formula, system, method, remark, initial-state Zn 1s binding-energy shift (relative to its element's mean in the defect-free film) [eV], initial-state Zn 1s binding-energy shift (relative to the same atom without the defect) [eV]
amorphous indium-zinc oxide (2:1 In:Zn), "Zn atom (bonded to 4 O; 3.72 Å from the defect) at interstitial H (charge -1; as H on metal; nearest metals Zn at 2.0 Å, In at 2.0 Å, Zn at 2.0 Å, Zn at 2.3 Å and Zn at 3.1 Å)", DFT-r2SCAN, "not checked against measurements; a learned potential made the glass; it may ionize in a larger cell; usually not the lowest form at this charge; without the cell's charged background, about 0.2 eV higher per unit of positive charge; with the core hole its sign may differ", -0.49, 0.06